Simulation summary

With HSE06, we obtain for Sr12Al14O33 (I-4) an electronic permittivity of 2.60, a refractive index of 1.61, a birefringence of 0.010, a reflectance below the gap of 0.055 and an electronic polarisability of 77.7 Å³ per formula unit.
Calculations on γ-Sr$_2$GeSe$_4$ with HSE06 yield an electronic permittivity of 5.37, a refractive index of 2.32, a birefringence of 0.075, a reflectance below the gap of 0.158 and an electronic polarisability of 28.5 Å³ per formula unit.
Calculations on Ca1 F6 Mg1 Ni1 (P$\bar{3}$1c, trigonal) with r2SCAN+U and HSE06 yield an electronic permittivity of 2.07, an ionic permittivity of 3.57, a refractive index of 1.44, a birefringence of 0.018, a reflectance below the gap of 0.032 and an electronic polarisability of 7.10 Å³ per formula unit.
With HSE06, we obtain for Tb(SeO3)Cl (Pnma) an electronic permittivity of 3.05, a refractive index of 1.75, a birefringence of 0.092, a reflectance below the gap of 0.074 and an electronic polarisability of 10.9 Å³ per formula unit.
Calculations on BaAsSe$_2$ (C2) with r2SCAN and r2SCAN+rVV10 yield an electronic permittivity of 7.03, an ionic permittivity of 7.26, a refractive index of 2.65, a birefringence of 0.642, a reflectance below the gap of 0.205 and an electronic polarisability of 19.7 Å³ per formula unit.
With r2SCAN and HSE06, we obtain for indium zirconium fluoride (In$_2$ZrF$_{11}$) (Ibam) (remark: has imaginary modes) an electronic permittivity of 2.57, a refractive index of 1.60, a birefringence of 0.301, a reflectance below the gap of 0.054, an electronic polarisability of 16.2 Å³ per formula unit and a highest polar longitudinal frequency of 631 cm-1.
With r2SCAN and r2SCAN+rVV10, we obtain for AgCN$_4$H$_4$ (P$\bar{1}$) an electronic permittivity of 3.56, an ionic permittivity of 3.30, a refractive index of 1.89, a birefringence of 0.462, a reflectance below the gap of 0.094 and an electronic polarisability of 10.3 Å³ per formula unit.
With r2SCAN, we obtain for Na$_4$Cd$_2$Si$_3$O$_{10}$ (C2/c) an electronic permittivity of 2.71, an ionic permittivity of 3.62, a refractive index of 1.65, a birefringence of 0.024, a reflectance below the gap of 0.060 and an electronic polarisability of 21.8 Å³ per formula unit.
Calculations on CsH$_3$PO$_3$F (P2$_1$/c) with r2SCAN and r2SCAN+rVV10 yield an electronic permittivity of 2.33, an ionic permittivity of 3.03, a refractive index of 1.53, a birefringence of 0.042, a reflectance below the gap of 0.043 and an electronic polarisability of 8.81 Å³ per formula unit.
Calculations on BaMn$_3$(PO$_4$)$_3$ (Imma) with r2SCAN+U and HSE06 yield an electronic permittivity of 3.27, an ionic permittivity of 5.84, a refractive index of 1.81, a birefringence of 0.188, a reflectance below the gap of 0.083 and an electronic polarisability of 25.2 Å³ per formula unit.
Calculations on silver manganese fluoride (Ag$_2$MnF$_5$) (C2/c) with r2SCAN+U and HSE06 yield an electronic permittivity of 2.76, an ionic permittivity of 4.61, a refractive index of 1.66, a birefringence of 0.080, a reflectance below the gap of 0.062 and an electronic polarisability of 9.78 Å³ per formula unit.
With r2SCAN, we obtain for sodium palladium carbide (Na$_2$PdC$_2$) (P$\bar{3}$m1) an electronic permittivity of 6.55, an ionic permittivity of 4.08, a refractive index of 2.56, a birefringence of 0.980, a reflectance below the gap of 0.192 and an electronic polarisability of 13.9 Å³ per formula unit.
Calculations on molybdenum trioxide (MoO$_3$) (Cmcm) with HSE06 yield an electronic permittivity of 6.31, a refractive index of 2.51, a birefringence of 0.935, a reflectance below the gap of 0.185 and an electronic polarisability of 7.49 Å³ per formula unit. Experimentally, MoO3 (Pnma) has an electronic permittivity of 5.31 and a refractive index of 2.3.
With r2SCAN+U and HSE06, we obtain for LaCrO4 (P21/c) an electronic permittivity of 4.24, an ionic permittivity of 12.4, a refractive index of 2.06, a birefringence of 0.136, a reflectance below the gap of 0.120 and an electronic polarisability of 10.2 Å³ per formula unit.
Calculations on triplite manganese(II) phosphate fluoride with r2SCAN+U and HSE06 yield an electronic permittivity of 2.82, an ionic permittivity of 11.9, a refractive index of 1.68, a birefringence of 0.022, a reflectance below the gap of 0.064 and an electronic polarisability of 8.64 Å³ per formula unit.
Calculations on 1T-platinum disulfide (P$\bar{3}$m1) with HSE06 yield an electronic permittivity of 12.9, a refractive index of 3.59, a birefringence of 1.142, a reflectance below the gap of 0.319 and an electronic polarisability of 10.7 Å³ per formula unit.
Calculations on monocalcium aluminate (CaAl$_2$O$_4$) (P2$_1$) with r2SCAN yield an electronic permittivity of 2.77, an ionic permittivity of 5.97, a refractive index of 1.67, a birefringence of 0.014, a reflectance below the gap of 0.062 and an electronic polarisability of 7.92 Å³ per formula unit. Measurements on CaAl2O4 (P21/c) find a refractive index of 1.643 (at 589 nm) and a size of the birefringence of 0.02 (single crystal, at 589 nm).
Calculations on KGdP$_4$O$_{12}$ (C2/c) with HSE06 yield an electronic permittivity of 2.55, a refractive index of 1.60, a birefringence of 0.011, a reflectance below the gap of 0.053 and an electronic polarisability of 19.4 Å³ per formula unit.
With HSE06, we obtain for calcium tantalum oxide (Ca$_5$Ta$_4$O$_{15}$) (P$\bar{3}$c1) an electronic permittivity of 4.02, a refractive index of 2.00, a birefringence of 0.104, a reflectance below the gap of 0.112 and an electronic polarisability of 35.7 Å³ per formula unit.
Calculations on lithium copper oxide (LiCu$_2$O$_2$) (Pnma) with r2SCAN and HSE06 yield an electronic permittivity of 5.32, an ionic permittivity of 4.96, a refractive index of 2.31, a birefringence of 0.410, a reflectance below the gap of 0.156 and an electronic polarisability of 7.05 Å³ per formula unit.
With HSE06, we obtain for Sr$_3$P$_3$N$_7$ (P2/c) an electronic permittivity of 4.10, a refractive index of 2.03, a birefringence of 0.070, a reflectance below the gap of 0.115 and an electronic polarisability of 21.3 Å³ per formula unit.
With r2SCAN and r2SCAN+rVV10, we obtain for barium bismuth indium sulfide (Ba$_2$BiInS$_5$) (Cmc2$_1$) an electronic permittivity of 6.25, an ionic permittivity of 17.2, a refractive index of 2.50, a birefringence of 0.236, a reflectance below the gap of 0.184 and an electronic polarisability of 37.2 Å³ per formula unit.
With HSE06, we obtain for Sr3TeS2 (P-3m1) an electronic permittivity of 4.67, a refractive index of 2.16, a birefringence of 0.023, a reflectance below the gap of 0.135 and an electronic polarisability of 23.8 Å³ per formula unit.
With HSE06, we obtain for ytterbium pyrogermanate (Yb$_2$Ge$_2$O$_7$) (Fd$\bar{3}$m) an electronic permittivity of 3.94, a refractive index of 1.98, a birefringence of 0.000, a reflectance below the gap of 0.109 and an electronic polarisability of 14.0 Å³ per formula unit.